Computed values

[PBE0-D3(BJ)] gas-phase reaction Hf(OiPr)4 + HF → HfF(OiPr)3 + iPrOH: transition-state imaginary wavenumber (magnitude) = 117 cm-1, internuclear distance of the partially broken F-H bond in the activated complex = 1.055 Å, internuclear distance of the partially broken Hf-O bond in the activated complex = 2.073 Å, O-H distance of the forming bond at the TS = 1.310 Å, Hf-F distance of the forming bond at the TS = 2.369 Å